Relaxed structures from a DFT study of these cases:
- a Ga vacancy with added 3 H near the interface of Si3N4 on the polar faces of Al0.25Ga0.75N
- a Ga vacancy near the interface of Si3N4 on the polar faces of Al0.25Ga0.75N

They can include metastable forms and reference structures, such as a clean host or a free molecule. Learned potentials proposed many of the starting structures, and made any amorphous part.

A periodic cell (Al20Ga54H24N146Si50, charge +6), relaxed in r2SCAN:
294
Lattice="11.4786 0 0 -0.4415 11.4701 0 -0.3003 -0.2072 23.7841" pbc="T T T"
H 7.231 10.312 0.026
N 10.197 1.197 0.488
N 0.038 6.621 0.556
N 9.177 4.396 0.69
N 6.994 1.973 0.82
N 3.837 2.711 0.84
N 6.092 5.021 0.77
N 2.131 8.888 0.816
N 10.559 9.666 0.821
N 4.309 11.08 0.783
N 0.747 3.511 0.855
N 8.306 7.358 0.944
N 5.247 8.035 0.902
N 1.635 0.416 1.027
N 3.104 5.791 0.997
N 7.46 10.414 1.008
Ga 8.75 2.485 1.206
Ga 1.794 7.043 1.328
Ga 10.14 7.841 1.306
Al 9.24 10.961 1.269
Ga 6.533 0.267 1.411
Ga 3.381 0.892 1.411
Al 0.39 1.676 1.35
Ga 5.686 3.188 1.372
Ga 2.576 4.074 1.433
Ga 10.948 4.862 1.375
Ga 7.832 5.55 1.423
Al 4.777 6.262 1.428
Al 0.842 10.165 1.374
Ga 6.981 8.628 1.518
Ga 3.906 9.324 1.46
N 9.22 10.914 3.224
N 0.338 1.732 3.318
N 8.786 2.492 3.267
N 10.96 4.82 3.317
N 10.098 7.82 3.34
N 0.861 10.038 3.308
N 6.535 0.183 3.385
N 3.506 0.935 3.382
N 5.657 3.302 3.355
N 2.576 4.027 3.403
N 7.826 5.515 3.373
N 4.838 6.313 3.367
N 1.744 7.09 3.365
N 3.9 9.303 3.401
N 6.945 8.601 3.457
Ga 1.706 0.406 3.81
Ga 10.06 1.206 3.904
Ga 6.987 1.998 3.886
Ga 0.812 3.513 3.904
Ga 9.197 4.255 3.919
Al 6.081 5.03 3.942
Al 3.059 5.802 3.852
Ga 0.001 6.568 3.903
Ga 8.293 7.308 3.899
Ga 10.553 9.658 3.856
Ga 7.456 10.418 3.941
Ga 3.907 2.731 3.952
Al 5.206 8.06 3.976
Al 2.151 8.832 3.954
Ga 4.349 11.116 3.996
N 6.104 5.012 5.848
N 3.008 5.802 5.821
N 1.706 0.406 5.875
N 6.985 1.937 5.895
N 3.894 2.724 5.922
N 0.776 3.515 5.931
N 9.252 4.258 5.91
N 8.317 7.322 5.933
N 5.189 8.101 5.877
N 2.185 8.812 5.859
N 10.548 9.617 5.883
N 7.441 10.431 5.948
N 10.075 1.149 5.959
N -0.015 6.514 5.974
N 4.374 11.105 5.976
Ga 10.115 7.819 6.101
Ga 0.389 1.687 6.229
Ga 7.86 5.5 6.437
Al 1.77 7.075 6.42
Ga 6.949 8.631 6.438
Al 6.544 0.2 6.484
Ga 3.469 0.939 6.497
Ga 8.739 2.462 6.483
Ga 5.664 3.23 6.49
Ga 2.589 4.025 6.472
Al 10.967 4.751 6.473
Ga 4.777 6.29 6.46
Al 3.896 9.347 6.479
Ga 0.861 10.072 6.541
Ga 9.224 10.817 6.554
N 1.806 7.077 8.339
N 6.515 0.224 8.415
N 10.976 4.748 8.421
N 7.816 5.5 8.405
N 6.893 8.624 8.411
N 3.947 9.32 8.391
N 0.921 10.108 8.437
N 3.428 0.999 8.519
N 8.732 2.473 8.455
N 5.611 3.261 8.478
N 2.611 3.988 8.481
N 4.846 6.286 8.454
N 0.386 1.649 8.719
N 9.2 10.787 8.679
Al 1.779 0.287 8.952
Ga 9.172 4.277 9.023
Al 6.071 4.979 9.039
Ga 0.222 6.371 8.969
Ga 7.972 7.254 9.043
Al 5.165 8.061 8.996
Ga 4.294 11.12 9.019
Ga 6.936 1.997 9.083
Al 3.898 2.735 9.081
Ga 0.883 3.527 9.115
Ga 3.089 5.777 9.078
Ga 2.177 8.886 9.061
Ga 7.252 10.383 9.111
Ga 9.966 1.212 9.162
N 9.753 9.712 9.398
H 0.517 1.56 9.731
H 0.335 8.033 10.382
H 0.085 11.085 10.603
N 0.029 7.106 10.718
N 9.898 9.78 10.656
N 9.162 4.336 10.941
N 6.109 4.993 10.94
N 8.269 7.351 10.871
N 5.21 8.052 10.883
N 1.281 0.193 11.013
N 3.884 2.758 11.009
N 2.934 5.822 11.027
N 4.213 11.055 10.995
N 9.978 1.351 11.099
N 6.99 2.001 11.062
N 2.256 8.827 11.1
N 7.263 10.428 11.052
N 0.815 3.413 11.161
Ga 9.947 7.933 11.53
Ga 6.388 0.229 11.642
Al 8.684 2.622 11.613
Ga 7.809 5.617 11.637
Ga 4.772 6.263 11.584
Ga 6.924 8.597 11.586
Al 4.015 9.243 11.626
Ga 3.635 1.027 11.731
Ga 5.657 3.26 11.683
Ga 10.87 4.534 11.698
Al 1.763 7.109 11.734
Al 0.228 1.655 11.814
Ga 2.605 4.059 11.849
Ga 8.861 11.175 11.802
Ga 1.457 10.204 12.144
H 2.953 0.913 13.11
H 0.223 1.407 13.352
N 8.968 3.011 13.388
N 10.816 5.279 13.431
N 10.004 7.925 13.395
N 6.985 8.319 13.437
N 6.026 0.143 13.465
N 8.105 5.844 13.503
N 5.03 6.135 13.456
N 1.41 7.214 13.543
N 4.099 8.71 13.565
N 2.966 4.321 13.67
N 8.994 0.024 13.787
N 5.578 3.186 13.751
H 0.009 4.629 13.938
N 1.69 9.857 13.942
H 6.553 3.446 13.952
Si 9.14 4.632 13.991
Si 8.411 7.504 14.02
H 4.292 9.634 13.989
Si -0.202 6.941 14.111
Si 5.515 7.635 14.083
H 0.47 2.678 14.33
Si 4.563 4.702 14.258
H 9.302 10.987 14.331
Si 2.457 8.322 14.399
Si 6.922 11.238 14.514
Si 5.654 1.447 14.603
Si 8.871 1.784 14.601
N 0.551 3.478 14.96
N 7.31 1.442 15.179
Si 2.187 3.943 15.152
Si 0.927 10.642 15.203
N 1.545 0.846 15.389
N 10.695 10.666 15.544
N 9.222 4.36 15.628
N 10.143 1.875 15.748
N 3.397 2.773 15.7
N 8.496 7.939 15.694
N 4.677 0.517 15.814
N -0.387 6.849 15.836
N 5.72 7.682 15.772
N 6.572 10.212 15.783
N 4.713 4.882 15.965
N 2.842 8.042 16.042
Si 10.647 3.496 16.052
Si -0.09 0.824 16.177
Si 3.036 1.225 16.184
N 1.958 5.305 16.239
H 9.047 5.12 16.28
Si 7.055 8.636 16.321
Si 9.811 7.628 16.771
Si 4.41 7.945 16.798
N 1.301 10.031 16.792
Si 5.277 10.893 16.836
Si 4.551 3.392 16.878
H 6.503 2.183 17.02
Si 0.509 5.794 17.016
Si 3.438 5.437 17.088
Si -0.362 10.216 17.193
N 4.254 9.596 17.398
N -0.374 4.245 17.476
Si 2.527 9.181 17.517
N 5.709 2.421 17.613
H 6.825 6.059 17.689
N 2.581 1.396 17.804
N 10.296 8.94 17.814
N -0.138 0.341 17.873
N 9.409 6.448 17.926
N 6.856 0.152 18.048
N 4.074 6.727 17.983
N 7.095 8.801 18.017
N 3.476 4.035 18.059
H 2.061 0.644 18.231
N 0.614 6.788 18.435
H 8.694 2.184 18.693
Si 7.936 6.007 18.654
Si 2.677 2.762 18.824
Si 7.381 10.392 18.764
Si 10.078 3.909 18.932
Si 5.904 1.301 19.049
N 9.669 2.232 18.971
N 8.373 4.448 19.207
Si 10.577 6.535 19.23
N 2.122 8.862 19.221
Si 10.366 0.707 19.299
N 8.988 10.697 19.372
Si 10.111 9.315 19.532
Si 6.513 8.142 19.591
Si 4.289 6.293 19.716
N 4.985 -0.064 19.823
Si 1.612 7.282 19.818
N 1.314 3.044 19.854
N 10.954 5.007 19.94
N 3.854 2.302 19.962
N 5.434 4.915 20.037
N 2.571 5.874 20.141
N 7.507 6.875 20.104
N 4.905 7.941 20.145
N 9.901 7.781 20.18
N 6.654 9.768 20.191
N 6.427 2.491 20.255
Si 7.122 4.069 20.306
N 2.149 0.333 20.368
Si 1.145 4.672 20.492
N -0.022 9.901 20.474
Si 1.723 10.078 20.466
Si 4.913 3.379 20.629
Si 3.782 0.747 20.659
Si 4.79 9.739 20.679
Si 1.135 1.603 20.924
N 10.995 0.945 21.008
H -0.381 10.717 20.988
Si 8.697 7.382 21.336
N 0.707 7.379 21.429
H 0.165 8.244 21.39
N 3.143 9.886 21.553
Si 7.272 10.1 21.79
N 8.374 0.292 22.019
N 7.35 4.341 22.047
N 0.784 4.835 22.207
N 9.55 6.036 22.232
N 8.216 8.75 22.206
H 7.557 0.855 22.286
N 4.079 0.952 22.34
N 4.505 3.659 22.279
N 5.543 10.153 22.283
Si 9.808 1.265 22.359
N 1.667 2.29 22.42
N 10.109 3.041 22.389
H 5.464 6.164 22.415
Si -0.165 6.244 22.494
Si 8.96 4.41 22.686
Si 5.764 4.767 22.79
Si 4.058 10.836 22.811
Si 3.425 2.42 22.896
Si 0.37 3.35 22.901
H 1.911 8.66 23.577
H 10.186 9.417 23.579
H 7.954 7.314 23.712
H 4.984 7.886 23.663

A periodic cell (Al20Ga54H24N146Si50, charge +6), relaxed in r2SCAN:
294
Lattice="11.4786 0 0 -0.4415 11.4701 0 -0.3003 -0.2072 23.7841" pbc="T T T"
H 7.221 10.321 0.031
N 10.192 1.206 0.491
N 0.034 6.63 0.558
N 9.172 4.403 0.692
N 6.989 1.983 0.822
N 3.833 2.719 0.841
N 6.087 5.031 0.772
N 2.125 8.898 0.817
N 10.553 9.675 0.824
N 4.306 11.088 0.784
N 0.743 3.52 0.856
N 8.3 7.368 0.948
N 5.241 8.044 0.907
N 1.63 0.427 1.033
N 3.099 5.8 0.993
N 7.454 10.423 1.012
Ga 8.745 2.494 1.209
Ga 1.79 7.053 1.33
Ga 10.135 7.85 1.308
Al 9.234 10.972 1.271
Ga 6.527 0.278 1.415
Ga 3.377 0.901 1.413
Al 0.384 1.688 1.354
Ga 5.681 3.197 1.374
Ga 2.571 4.085 1.434
Ga 10.944 4.872 1.376
Ga 7.827 5.56 1.425
Al 4.771 6.271 1.429
Al 0.836 10.175 1.377
Ga 6.975 8.638 1.525
Ga 3.898 9.333 1.462
N 9.213 10.929 3.227
N 0.33 1.748 3.321
N 8.778 2.506 3.271
N 10.95 4.834 3.315
N 10.089 7.834 3.343
N 0.852 10.052 3.311
N 6.526 0.197 3.388
N 3.5 0.948 3.385
N 5.649 3.315 3.357
N 2.567 4.042 3.406
N 7.817 5.53 3.38
N 4.827 6.325 3.37
N 1.735 7.103 3.363
N 3.889 9.316 3.403
N 6.937 8.614 3.467
Ga 1.697 0.421 3.81
Ga 10.053 1.222 3.907
Ga 6.979 2.011 3.89
Ga 0.802 3.53 3.909
Ga 9.191 4.268 3.922
Al 6.069 5.042 3.944
Al 3.046 5.817 3.86
Ga -0.007 6.58 3.907
Ga 8.286 7.321 3.902
Ga 10.545 9.672 3.857
Ga 7.45 10.436 3.941
Ga 3.897 2.746 3.953
Al 5.192 8.072 3.978
Al 2.14 8.843 3.958
Ga 4.341 11.127 4
N 2.989 5.822 5.83
N 1.696 0.428 5.873
N 6.976 1.954 5.902
N 3.88 2.742 5.924
N 0.759 3.539 5.934
N 9.24 4.275 5.912
N 6.088 5.026 5.851
N 5.169 8.116 5.879
N 2.166 8.826 5.863
N 10.537 9.635 5.884
N 7.435 10.454 5.948
N 10.066 1.171 5.965
N -0.028 6.53 5.959
N 8.305 7.339 5.959
N 4.366 11.114 5.982
Ga 10.11 7.835 6.102
Ga 0.381 1.712 6.232
Ga 7.845 5.504 6.433
Al 1.743 7.092 6.435
Ga 6.926 8.66 6.419
Al 6.535 0.216 6.489
Ga 3.462 0.954 6.492
Ga 8.73 2.482 6.493
Ga 5.65 3.241 6.494
Ga 2.571 4.042 6.478
Al 10.952 4.778 6.494
Ga 4.759 6.304 6.461
Al 3.873 9.358 6.49
Ga 0.85 10.095 6.541
Ga 9.22 10.839 6.554
N 6.513 0.233 8.422
N 10.947 4.795 8.427
N 7.79 5.515 8.411
N 1.766 7.1 8.355
N 6.866 8.662 8.4
N 3.91 9.322 8.403
N 0.907 10.152 8.433
N 3.432 1.012 8.507
N 8.721 2.498 8.468
N 5.598 3.271 8.484
N 2.591 4.008 8.48
N 4.828 6.298 8.457
N 0.384 1.683 8.729
N 9.213 10.813 8.684
Al 1.777 0.328 8.934
Ga 7.979 7.297 8.918
Al 6.052 4.989 9.032
Al 5.145 8.073 8.991
Ga 4.284 11.12 9.017
Ga 6.927 2.007 9.091
Al 3.874 2.749 9.073
Ga 0.856 3.577 9.142
Ga 9.155 4.302 9.051
Ga 3.064 5.796 9.079
Ga 0.209 6.413 9.068
Ga 2.115 8.899 9.09
Ga 7.267 10.405 9.111
Ga 9.97 1.243 9.165
N 9.83 9.764 9.382
H 0.529 1.597 9.741
N 9.996 9.837 10.642
H 0.137 11.16 10.617
N 8.464 7.46 10.735
N 6.031 4.955 10.945
H 8.753 6.483 10.854
N -0.019 6.689 10.906
N 5.229 8.04 10.88
N 1.325 0.265 11.047
N 3.829 2.738 10.998
N 9.113 4.386 10.982
N 2.928 5.834 11.028
N 4.208 11.039 10.992
N 9.982 1.366 11.1
N 6.991 1.992 11.073
N 2.215 8.818 11.101
N 7.294 10.403 11.052
N 0.759 3.499 11.162
Ga 10.192 8.024 11.5
Ga 6.386 0.202 11.641
Al 8.71 2.634 11.623
Ga 10.914 4.895 11.588
Ga 4.722 6.266 11.591
Ga 6.944 8.576 11.573
Al 3.996 9.223 11.614
Ga 3.568 0.994 11.703
Ga 5.586 3.179 11.679
Al 1.695 7.093 11.709
Al 0.212 1.764 11.821
Ga 2.557 4.072 11.844
Ga 8.883 11.186 11.804
Ga 7.606 5.32 11.864
Ga 1.443 10.207 12.15
H 3.025 0.902 13.145
H 0.214 1.453 13.35
N 8.934 3.015 13.407
N 5.071 6.102 13.447
N 10.041 7.923 13.373
N 7.007 8.283 13.406
N 6.039 0.114 13.464
N 10.82 5.266 13.474
N 8.144 5.839 13.544
N 1.421 7.201 13.546
N 4.111 8.681 13.552
N 5.562 3.152 13.742
N 2.961 4.317 13.669
N 9.003 0.023 13.789
H 6.545 3.393 13.935
H 0.021 4.604 13.922
N 1.703 9.847 13.943
Si 9.207 4.616 14.016
Si 8.451 7.522 14.003
H 4.309 9.607 13.972
Si -0.182 6.919 14.128
Si 5.531 7.612 14.075
H 0.475 2.663 14.347
Si 4.559 4.679 14.255
H 9.313 10.992 14.334
Si 2.464 8.306 14.392
Si 6.934 11.231 14.515
Si 5.644 1.415 14.597
Si 8.859 1.786 14.615
N 0.562 3.448 14.994
N 7.299 1.428 15.184
Si 2.188 3.935 15.158
Si 0.938 10.629 15.205
N 1.55 0.833 15.387
N 10.705 10.652 15.546
N 3.404 2.765 15.699
N 9.227 4.34 15.655
N 8.518 7.949 15.681
N 4.674 0.5 15.813
N 10.14 1.862 15.754
N 5.737 7.673 15.762
N 6.583 10.201 15.78
N -0.375 6.852 15.851
N 4.718 4.873 15.96
N 2.856 8.036 16.036
Si 10.656 3.479 16.075
Si -0.086 0.814 16.17
Si 3.036 1.218 16.184
N 1.963 5.301 16.244
H 9.063 5.109 16.299
Si 7.07 8.629 16.319
Si 9.822 7.63 16.775
Si 4.423 7.937 16.791
N 1.313 10.022 16.796
Si 5.284 10.883 16.835
Si 4.556 3.383 16.877
H 6.501 2.166 17.012
Si 0.515 5.79 17.026
Si 3.445 5.431 17.086
Si -0.349 10.212 17.197
N 4.268 9.584 17.399
N -0.364 4.242 17.492
Si 2.54 9.17 17.518
N 5.713 2.41 17.611
H 6.83 6.055 17.692
N 2.582 1.396 17.804
N 10.304 8.94 17.82
N -0.131 0.338 17.872
N 9.412 6.45 17.928
N 6.86 0.144 18.046
N 4.087 6.721 17.979
N 7.106 8.794 18.015
N 3.484 4.031 18.058
H 2.058 0.645 18.231
N 0.619 6.787 18.443
H 8.7 2.184 18.69
Si 7.941 6.006 18.657
Si 2.679 2.762 18.824
Si 7.388 10.388 18.763
Si 10.083 3.909 18.941
Si 5.91 1.297 19.047
N 9.674 2.232 18.972
N 8.378 4.448 19.213
Si 10.579 6.536 19.234
N 2.13 8.86 19.223
Si 10.371 0.706 19.298
N 8.993 10.696 19.374
Si 10.115 9.315 19.536
Si 6.516 8.14 19.592
Si 4.294 6.292 19.715
N 4.988 -0.064 19.823
Si 1.617 7.282 19.823
N 1.317 3.046 19.856
N 10.955 5.01 19.949
N 3.855 2.303 19.963
N 5.438 4.914 20.037
N 2.577 5.874 20.142
N 7.51 6.874 20.106
N 4.908 7.94 20.144
N 9.903 7.782 20.184
N 6.657 9.766 20.19
N 6.429 2.49 20.254
Si 7.124 4.068 20.307
N 2.151 0.334 20.369
Si 1.148 4.674 20.496
N -0.017 9.901 20.477
Si 1.728 10.079 20.466
Si 4.915 3.378 20.629
Si 3.784 0.749 20.66
Si 4.793 9.739 20.68
Si 1.137 1.605 20.926
N 10.998 0.947 21.01
H -0.376 10.719 20.99
Si 8.698 7.382 21.339
N 0.711 7.381 21.433
H 0.171 8.247 21.393
N 3.146 9.888 21.555
Si 7.274 10.101 21.791
N 8.375 0.292 22.021
N 7.349 4.342 22.049
N 0.786 4.838 22.211
N 9.549 6.038 22.235
N 8.216 8.751 22.209
H 7.558 0.855 22.288
N 4.08 0.956 22.34
N 4.506 3.662 22.279
N 5.545 10.156 22.284
Si 9.809 1.268 22.36
N 1.667 2.293 22.423
N 10.108 3.045 22.39
H 5.464 6.168 22.413
Si -0.164 6.247 22.496
Si 8.958 4.414 22.688
Si 5.763 4.772 22.79
Si 4.06 10.84 22.811
Si 3.425 2.424 22.897
Si 0.369 3.353 22.903
H 1.905 8.671 23.578
H 10.18 9.426 23.582
H 7.947 7.328 23.716
H 4.981 7.896 23.669

A periodic cell (Al20Ga54H24N146Si50), relaxed in HSE06:
294
Lattice="11.4786 0 0 -0.4415 11.4701 0 -0.3003 -0.2072 23.7841" pbc="T T T"
H 7.292 10.32 0.013
N 10.201 1.198 0.468
N 0.041 6.628 0.53
N 9.176 4.404 0.673
N 6.994 1.976 0.793
N 3.835 2.713 0.829
N 0.754 3.519 0.831
N 6.091 5.022 0.761
N 2.127 8.897 0.838
N 10.566 9.678 0.82
N 4.309 11.075 0.767
N 8.307 7.367 0.914
N 5.245 8.037 0.905
N 1.64 0.413 0.952
N 3.104 5.801 0.952
N 7.473 10.419 0.999
Ga 8.745 2.493 1.243
Ga 10.142 7.855 1.327
Al 9.254 10.966 1.313
Ga 6.543 0.272 1.423
Ga 3.368 0.891 1.431
Al 0.408 1.675 1.351
Ga 5.691 3.186 1.395
Ga 10.953 4.866 1.388
Ga 7.835 5.567 1.436
Al 4.766 6.264 1.449
Ga 1.793 7.046 1.363
Al 0.842 10.186 1.417
Ga 2.582 4.091 1.455
Ga 6.988 8.63 1.533
Ga 3.905 9.327 1.488
N 8.796 2.506 3.249
N 9.232 10.931 3.226
N 0.359 1.752 3.264
N 10.966 4.836 3.3
N 10.104 7.833 3.287
N 0.866 10.071 3.324
N 6.533 0.199 3.368
N 3.502 0.95 3.376
N 5.666 3.313 3.353
N 2.578 4.049 3.401
N 7.827 5.534 3.357
N 4.829 6.323 3.369
N 1.739 7.106 3.358
N 6.948 8.609 3.438
N 3.904 9.317 3.412
Ga 1.693 0.449 3.9
Ga 10.102 1.231 3.944
Ga 7.004 2.005 3.931
Ga 9.205 4.275 3.947
Al 3.045 5.823 3.915
Ga 10.547 9.644 3.922
Ga 3.908 2.75 3.985
Ga 0.806 3.512 3.961
Al 6.09 5.047 3.969
Ga -0.026 6.595 3.972
Ga 8.322 7.331 3.956
Al 5.22 8.074 4.009
Al 2.148 8.846 3.981
Ga 7.461 10.428 3.971
Ga 4.352 11.138 4.033
N 3.002 5.837 5.844
N 1.705 0.465 5.872
N 10.106 1.212 5.889
N 6.995 1.948 5.903
N 3.9 2.746 5.926
N 0.78 3.534 5.917
N 9.255 4.287 5.898
N 6.105 5.032 5.854
N -0.021 6.539 5.919
N 8.319 7.342 5.885
N 5.195 8.122 5.889
N 2.177 8.841 5.88
N 10.546 9.633 5.874
N 7.431 10.443 5.913
N 4.376 11.123 5.984
Al 6.563 0.198 6.539
Ga 8.774 2.477 6.521
Ga 5.676 3.247 6.53
Ga 2.572 4.045 6.516
Al 10.986 4.788 6.514
Ga 7.872 5.541 6.486
Ga 4.777 6.314 6.51
Al 1.725 7.089 6.478
Ga 10.105 7.842 6.45
Ga 6.98 8.642 6.501
Al 3.902 9.359 6.518
Ga 0.848 10.144 6.481
Ga 3.462 0.961 6.557
Ga 0.385 1.726 6.556
Ga 9.222 10.9 6.6
N 6.541 0.203 8.443
N 10.993 4.789 8.415
N 7.814 5.527 8.425
N 1.721 7.101 8.375
N 10.044 7.769 8.381
N 6.94 8.623 8.447
N 3.918 9.327 8.413
N 3.439 1.008 8.522
N 0.421 1.698 8.531
N 8.77 2.493 8.463
N 5.635 3.277 8.489
N 2.611 4.009 8.48
N 4.824 6.314 8.473
N 0.949 10.231 8.456
N 9.227 10.888 8.498
H 10.129 8.743 8.675
H -0.026 10.064 8.709
Ga 9.199 4.294 9.023
Al 6.099 5.022 9.046
Ga -0.029 6.589 9.021
Ga 8.256 7.323 9.007
Al 5.223 8.093 9.024
Ga 10.087 1.159 9.107
Ga 6.993 1.986 9.084
Al 3.905 2.763 9.096
Ga 0.839 3.511 9.124
Ga 3.022 5.814 9.085
Ga 2.164 8.848 9.118
Ga 7.494 10.41 9.087
Ga 4.326 11.134 9.061
Al 1.741 0.494 9.168
H 10.578 10.055 10.479
N 6.127 5.009 10.942
N -0.024 6.667 10.943
N 8.348 7.395 10.915
N 5.212 8.089 10.915
N 3.903 2.777 10.999
N 9.196 4.325 10.951
N 2.958 5.854 11.035
N 4.263 11.052 11.007
N 1.69 0.457 11.091
N 10.064 1.298 11.067
N 7.038 1.987 11.062
N 0.817 3.507 11.124
N 2.171 8.824 11.087
N 7.434 10.421 11.072
Ga 10.966 4.877 11.52
N 10.559 9.815 11.475
Ga 6.462 0.173 11.591
Al 0.348 1.716 11.644
Al 8.787 2.589 11.569
Ga 5.672 3.236 11.623
Ga 7.862 5.628 11.579
Ga 4.781 6.277 11.555
Ga 10.091 7.909 11.611
Ga 6.984 8.607 11.565
Al 3.932 9.269 11.6
Ga 3.483 0.981 11.699
Al 1.666 7.085 11.678
Ga 2.601 4.066 11.779
Ga 9.074 11.09 11.862
Ga 0.998 10.151 11.951
H 0.252 1.515 13.226
H 3.707 1.132 13.286
N 6.095 0.043 13.43
N 8.938 2.949 13.383
N 10.799 5.202 13.45
N 8.073 5.767 13.494
N 5.005 6.106 13.454
N 9.981 7.803 13.501
N 6.975 8.273 13.452
N 1.383 7.172 13.55
N 4.056 8.689 13.557
N 5.567 3.148 13.732
N 2.944 4.285 13.658
N 9.011 0.021 13.844
N 1.6 9.847 13.847
H 6.537 3.403 13.945
H -0.017 4.534 13.869
Si 9.153 4.568 13.925
H 4.262 9.621 13.948
Si 8.387 7.407 14.011
Si 5.486 7.614 14.042
Si -0.221 6.841 14.119
Si 4.545 4.657 14.215
H 0.451 2.653 14.307
Si 2.389 8.347 14.326
H 9.31 10.999 14.398
Si 5.598 1.369 14.458
Si 6.941 11.215 14.507
Si 8.829 1.75 14.586
N 0.554 3.394 15.01
Si 2.172 3.912 15.125
Si 0.902 10.613 15.133
N 7.25 1.409 15.167
N 1.524 0.814 15.391
N 10.675 10.659 15.538
N 9.205 4.321 15.592
N 3.369 2.751 15.707
N 8.456 7.858 15.717
N 4.654 0.482 15.774
N 10.098 1.848 15.775
N 5.683 7.661 15.754
N 6.578 10.188 15.792
N 4.695 4.845 15.948
N -0.392 6.793 15.87
Si 10.619 3.468 16.027
N 2.804 8.05 16.014
Si -0.099 0.817 16.144
Si 3.024 1.192 16.149
H 9.032 5.106 16.203
N 1.94 5.26 16.254
Si 7.028 8.597 16.291
Si 4.53 3.355 16.844
Si 9.799 7.586 16.751
Si 4.37 7.937 16.752
N 1.279 10.026 16.763
Si 5.261 10.875 16.783
H 6.408 2.065 16.928
Si 0.486 5.757 17.009
Si 3.433 5.404 17.057
Si -0.373 10.206 17.159
N 4.236 9.583 17.381
N 11.064 4.222 17.469
Si 2.506 9.164 17.455
N 5.682 2.369 17.582
H 6.809 6.058 17.697
N 2.588 1.368 17.792
N 10.291 8.92 17.791
N -0.149 0.321 17.865
N 9.399 6.436 17.945
N 6.838 0.13 18.034
N 4.049 6.71 17.954
N 7.075 8.777 18.006
N 3.49 4.016 18.061
H 2.029 0.632 18.194
N 0.6 6.754 18.441
H 8.736 2.152 18.54
Si 7.928 5.999 18.652
Si 7.362 10.369 18.732
Si 2.672 2.74 18.799
Si 10.059 3.897 18.908
Si 5.898 1.289 19.012
N 9.648 2.217 18.981
N 8.353 4.436 19.2
Si 10.566 6.52 19.229
N 2.108 8.848 19.189
Si 10.359 0.691 19.281
N 8.971 10.679 19.355
Si 10.102 9.303 19.491
Si 6.498 8.131 19.569
Si 4.27 6.285 19.674
N 4.976 -0.058 19.81
N 1.299 3.037 19.826
Si 1.599 7.269 19.79
N 10.931 4.985 19.933
N 3.815 2.3 19.979
N 5.42 4.912 20.028
N 2.56 5.866 20.127
N 7.494 6.867 20.1
N 4.891 7.931 20.121
N 6.395 2.491 20.225
N 9.893 7.779 20.172
N 6.636 9.759 20.169
Si 7.103 4.061 20.295
N 2.136 0.324 20.357
N -0.029 9.894 20.438
Si 1.716 10.067 20.425
Si 1.124 4.663 20.469
Si 4.893 3.373 20.613
Si 3.769 0.737 20.653
Si 4.781 9.747 20.651
Si 1.127 1.603 20.905
N 10.988 0.937 20.998
H -0.385 10.708 20.953
Si 8.688 7.377 21.32
H 0.146 8.224 21.35
N 0.692 7.365 21.4
N 3.139 9.893 21.518
Si 7.26 10.095 21.767
N 8.373 0.279 22.017
N 7.346 4.326 22.032
N 0.771 4.83 22.181
N 9.541 6.03 22.211
N 8.197 8.745 22.173
H 7.568 0.827 22.338
N 4.066 0.943 22.33
N 4.506 3.646 22.267
N 5.53 10.153 22.252
Si 9.811 1.255 22.378
N 1.667 2.299 22.392
N 10.108 3.034 22.379
H 5.464 6.139 22.393
Si -0.171 6.238 22.492
Si 8.957 4.404 22.686
Si 5.761 4.749 22.793
Si 4.052 10.831 22.803
Si 3.421 2.414 22.894
Si 0.368 3.349 22.893
H 1.896 8.681 23.602
H 10.219 9.453 23.583
H 7.954 7.319 23.689
H 4.971 7.878 23.67
